compound & method & remark & E_act vs. separately adsorbed reactants [eV] \\
\hline
the reaction cyclo[C(CC)CCC(CH)CHCH]* + O* → cyclo[C(C)CCC(CC)CHCH]* + OH* on Ru(10-15) & rev-vdW-DF2 & this method missed its lab check & 1.77 \\